Simulation summary

compound & symmetry & system & theory & remark & work function [eV] & observed \\
\hline
SnHfS2Se2 & P2/m & nanosheet, 1 layer & LDA & - & 6.33 & - \\
PdCoGeSi(110) slab & P4mm & 7.0 Å film & PBE & - & 4.65 & - \\
W2MoSi6 (tungsten molybdenum silicide) & C222 & (001) surface, 19.8 Å film & PBEsol & - & 4.29 & - \\
TaRu2Al intermetallic & P4/mmm & (110) surface, 6.6 Å film & PBEsol & - & 4.93 & - \\
HfSiC2 & - & (11-20)-oriented film, about 10 Å thick (on the ordered crystal's own axes), with Ta for the outermost Hf & vdW-DF-cx & - & 3.66 & - \\
GdEuO2 & R3m & (11-20) surface, 3.8 Å film & PBE & - & 2.71 & - \\
FeB-type titanium monoboride(001) slab & - & 4.5 Å film & rev-vdW-DF2 & - & 4.04 & - \\
PtCu4 intermetallic & Immm & (001) surface, 19.7 Å film & LDA & - & 4.41 & - \\
rock-salt CdS & Fm-3m & (110) surface, 13.3 Å film & PBEsol & - & 5.00 & CdS (wurtzite, P63mc): work function = 4.4 eV (n-type) \\
rock-salt indium(III) nitride(001) slab & - & 14.0 Å film & LDA & - & 4.61 & - \\
full-Heusler FeCo2Si(110) slab & - & 4.0 Å film & PBE & - & 4.73 & - \\
delafossite copper indium oxide(10-10) slab & - & 6.8 Å film & r²SCAN & - & 5.84 & - \\
B20 CoGe & P213 & (001) surface, 9.2 Å film & PBE & - & 4.20 & - \\
NiFe & Pmmn & (100) surface, 7.5 Å film & LDA & - & 4.14 & - \\
rock-salt zirconium mononitride(001) slab & Fm-3m & 9.2 Å film & PBEsol & - & 2.04 & ZrN (Fm-3m): work function = 3.9 eV \\
TaW intermetallic & - & (100)-oriented film, about 11 Å thick & PBEsol & - & 4.11 & - \\
TiMo intermetallic & Cmmm & (010) surface, 11.6 Å film & revPBE & - & 3.97 & - \\
C2As2Te & P-3m1 & nanosheet, 1 layer & PBEsol+D3(BJ) & - & 4.70 & - \\
SnSi2CGe2(100) slab & Imm2 & 5.4 Å film & PBEsol & - & 4.74 & - \\
PtFe3 intermetallic & - & (111)-oriented film, about 8 Å thick & PBE & - & 4.91 & - \\
Ti2GaSeS2 & C2 & (100) surface, 3.5 Å film & PBEsol & - & 4.08 & - \\
L10 AuCu & P4/mmm & (110) surface, 12.0 Å film & PBE & - & 5.00 & - \\
PtCu3 intermetallic & Pmmm & (110) surface, 6.5 Å film & PBEsol & - & 5.05 & - \\
NaCl-type yttrium antimonide(001) slab & - & 12.2 Å film & PBEsol & - & 4.16 & - \\
α-Sn & Fd-3m & (111) surface, 11.5 Å film, hydrogen-capped & PBE & - & 4.64 & - \\
ordered GaTe0.5S0.5 & R3m & nanosheet, 4 layers & LDA+SOC & doubtful & 5.57 & - \\
HfTa2C3 (hafnium tantalum carbide) & Immm & (001) surface, 9.6 Å film & r²SCAN+rVV10 & - & 4.39 & - \\
FeCo & - & (110) film, about 8 Å thick, with Mo for the outermost Co & PBEsol & - & 4.87 & - \\
Cs2TaCl6 (cesium tantalum chloride) & Fm-3m & (111) surface, 6.1 Å film & r²SCAN & - & 3.17 & - \\
MoGeSi(110) slab & I4mm & 6.9 Å film & PBEsol & - & 4.29 & - \\
PtVSe2Te2 & Cm & nanosheet, 2 layers & optB88-vdW & - & 4.84 & - \\
GeBiSbSe4 & R3m & nanosheet, 2 layers & LDA & doubtful & 5.70 & - \\